Computed values

anatase TiO2 in I41/amd, Co on Ti's site, net spin 3 μB at charge +2 and 2 μB at charge +1, in a metastable form at charge +2
functional: HSE
remark: the same atoms are lower as another defect; such energies were too low in their lab check
E_em^vert (e⁻ capture, initial q = +2): 2.02 eV

HfZrO4 in Pc, monoclinic, N_i, spin-polarized, total moment 0 μB at charge state +1 and 1 μB at charge state 0
functional: DD-r²SCAN
remark: a lower electronic state was found; the host also self-traps holes; such values missed their lab check
vertical transition energy for radiative hole capture, initial charge state 0: 0.66 eV

InGaZnO4 in P2/m, Hf on In's site next to a vacancy of Ga, with its cations ordered, on the In site with 6 O neighbours at a mean 2.19 Å, net spin 3 μB at charge +3 and 2 μB at charge +2
functional: HSE
remark: the same atoms are lower as another defect; the spin is unsure; such energies were too low in their lab check
E_em^vert (e⁻ capture, initial q = +3): 1.36 eV
E_opt (vertical), hole photoionization to the valence band from charge +3: 1.66 eV

B1 MgO, Mn_Mg, spin-polarized, total moment 4 μB at charge state +1 and 5 μB at charge state 0
functional: r²SCAN
remark: such energies were too low in their lab check
E_em^vert (e⁻ capture, initial q = +1): 1.80 eV
E_abs for electron photoemission to the conduction band from q = 0 (vertical): 4.91 eV
vertical transition energy for radiative hole capture, initial charge state 0: 0.78 eV
E_opt (vertical), hole photoionization to the valence band from charge +1: 3.89 eV

4H-SiC, V_Si-Mg_Si, Si(k) and Si(k) sites, total magnetization 1 μ_B (q = -1) and 2 μ_B (q = -2), metastable structure at q = -2
functional: HISS
remark: the same atoms are lower as another defect; may be a broken-symmetry spin state; the spin is unsure; the pair isn't bound at some charges; such values missed their lab check
E_em^vert (e⁻ capture, initial q = -1): 1.08 eV
E_abs for electron photoemission to the conduction band from q = -2 (vertical): 2.26 eV
vertical transition energy for radiative hole capture, initial charge state -2: 1.42 eV
E_opt (vertical), hole photoionization to the valence band from charge -1: 2.60 eV

C in Fd-3m, O on C's site, net spin 1 μB at charge +1 and 0 μB at charge 0
functional: DD-r²SCAN
remark: the spin is unsure; may be a broken-symmetry spin state; such values missed their lab check
E_em^vert (e⁻ capture, initial q = +1): 2.35 eV
E_abs for electron photoemission to the conduction band from q = 0 (vertical): 4.30 eV
vertical transition energy for radiative hole capture, initial charge state 0: 1.29 eV
E_opt (vertical), hole photoionization to the valence band from charge +1: 3.23 eV

monoclinic HfO2, Sn_Hf-C_O, O site with 3 Hf ligands, mean bond length 2.08 Å, net spin moment 2 μB when the charge is 0 and 1 μB when it is -1, metastable geometry at charge -1
functional: DD-r²SCAN
remark: one charge is never the lowest (negative U); the spin is unsure; the host also self-traps holes; such values missed their lab check
vertical transition energy for radiative hole capture, initial charge state -1: 2.60 eV
E_opt (vertical), hole photoionization to the valence band from charge 0: 4.78 eV

wurtzite GaN, V_Ga-Cd_Ga, μ_tot(q = 0) = 0 μB, μ_tot(q = -1) = 1 μB, q = -1 in a metastable atomic configuration
functional: DD-r²SCAN
remark: the same atoms are lower as another defect; a lower electronic state was found; such values missed their lab check
E_em^vert (e⁻ capture, initial q = 0): 0.67 eV
E_abs for electron photoemission to the conduction band from q = -1 (vertical): 2.70 eV
vertical transition energy for radiative hole capture, initial charge state -1: 0.99 eV
E_opt (vertical), hole photoionization to the valence band from charge 0: 3.02 eV